Computed values

We ran DFT (r2SCAN) on HfO<sub>2</sub> in the monoclinic P21/c phase with cation-site fractions of 6.25% Al and 6.25% Sc and a compensating O-site vacancy fraction of 3.12% (cell and ions relaxed to zero stress, single Hf<sub>28</sub>Al<sub>2</sub>Sc<sub>2</sub>O<sub>62</sub> SQS cell) (remark: not checked against measurements) and found that its shortest edge length of the pseudo-cubic unit cell is 5.121 Å, its middle pseudocubic lattice parameter is 5.142 Å and its length of the longest pseudocubic cell edge is 5.268 Å. When non-polar orthorhombic HfO<sub>2</sub> (space group Pbcn) doped with 3.12 cat.% Ba and charge-balanced by oxygen vacancies on 1.56% of oxygen sites (cell and ions relaxed to zero stress, single Hf<sub>31</sub>BaO<sub>63</sub> SQS cell) is calculated with DFT (r2SCAN) (remark: not checked against measurements), the shortest edge length of the pseudo-cubic unit cell is 4.923 Å, the middle pseudocubic lattice parameter is 5.241 Å and the length of the longest pseudocubic cell edge is 5.738 Å.